compound, case, functional, remark, result
HO₂⁻(aq) oxidation of the Si–C bond of the SiC or SiCO cluster model Si(OH)F₂–CH₂SiH₃, "extra explicit H2O: 3, etchant: 1 mol/L, reaction type: multistep oxidation", ωB97M-V/C-PCM//B3LYP-D4, "this method missed its lab check; B3LYP-D4 and ωB97M-V disagree, so the saddle may be misplaced; probably too high, as this functional overestimates saddles with a long O-O bond", "Gibbs free energy barrier at 25 °C (largest rise from the reactants or any preceding minimum, including off-path minima) 117.9 kJ/mol; log10 of the reaction rate per bond in 1/s from the Eyring equation at 25 °C with 1 M etchant -7.9"
wurtzite BeO with Mg on 8.33% of the cation sites, "stress-free, one quasi-random Be44Mg4O48 cell, uniform polarization reversal through the layered hexagonal structure", HSE06 on r2SCAN+rVV10 geometries, not checked against measurements, polarization reversal barrier 249.2 meV per formula unit